Simulation summary

La2PtPd in R-3m; HSE06 (remark: doubtful: it includes the strain energy of another functional's geometry); formation energy from the elements -1.06 eV atom⁻¹
VW2Si6 in I4/mmm, (110) surface, 9.0 Å film; vdW-DF3-opt1 (remark: doubtful: it includes the strain energy of another functional's geometry); γ_surf 2.50 J/m²